1. In₂Pt₈As (P4/mmm, #123): DFT (r2SCAN) Δa/a_0 in percent at a ΔV/V_0 of 1% 0.33, relative change in cell parameter c (%) for a relative volume change of 1% 0.34
2. SnNi₂Sc₂ (P4/mbm, #127): DFT (r2SCAN) energy below which phonons contribute half of the electrical resistivity at 77 K 14 meV
3. Ga₂TeS₂ (I4₁md, #109): r2SCAN+rVV10 (remark: without LO-TO splitting) ω_max(Γ) 392 cm^-1
4. EuCaRb₂Sb₂ (P-4m2, #115), at a temperature of 300 K: r2SCAN+rVV10 intragranular κ_lat along the a axis (grain size 100 nm) 0.84 W/m-K, lattice thermal conductivity along the b axis within a single 100 nm grain 0.84 W/m-K, intragranular κ_lat along the c axis (grain size 100 nm) 0.56 W/m-K
5. Pr₃Si₂O₈Cl (C2/c, #15), at a temperature of 600 K: DFT (r2SCAN) phonon thermal conductivity (κ_ph) 1.2 W/m-K, isotope-pure lattice thermal conductivity (LTC) 1.2 W/m-K, lattice thermal conductivity κ_L for 100 nm grains 1.1 W/m-K, lattice thermal diffusivity 0.46 mm²/s, C_V per unit volume 2.59 MJ/(m³ K), anharmonic phonon line width in % of frequency (heat-capacity-weighted average) 6.5
6. V₂Ca₂BaO₈ (R-3, #148), holes: r2SCAN + spin-orbit coupling (remark: The holes are so heavy that they may hop rather than move in bands, which the calculation assumes) thermoelectric power (TEP) at 600 K with doping of 1e+18 per cubic centimetre 873 μV K⁻¹, thermoelectric power (TEP) at 600 K with doping of 1e+19 per cubic centimetre 675 μV K⁻¹, thermoelectric power (TEP) at 600 K with doping of 1e+20 per cubic centimetre 476 μV K⁻¹, thermoelectric power (TEP) at 600 K with doping of 1e+21 per cubic centimetre 278 μV K⁻¹
7. Rh₂GaBiS₆ (P2₁/m, #11), holes: r2SCAN + spin-orbit coupling (remark: The undoped crystal's own electrons and holes change the coefficient by 10 μV/K or more up to 10¹⁸ per cm³ at 600 K and up to 10¹⁹ at 900 K, and the second set's often at heavier doping and lower temperature too. Those values hang on the gap, and on giving electrons and holes the same relaxation time. r2SCAN usually makes a gap too narrow. HSE06 gives these bands a gap of 1.55 eV) maximum PF/τ at 300 K 5.2 ×10¹⁰ W/(m K² s), maximum PF/τ at 600 K 9.5 ×10¹⁰ W/(m K² s), maximum PF/τ at 900 K 14 ×10¹⁰ W/(m K² s)
8. Zn3InAlO6 (R3m): DFT (r2SCAN) (remark: signs depend on the cell's orientation) electronic term of the EO tensor element r33 0.69 pm/V, electronic term of the EO tensor element r22 0.02 pm/V, electronic term of the EO tensor element r13 0.04 pm/V, electronic term of the EO tensor element r51 0.04 pm/V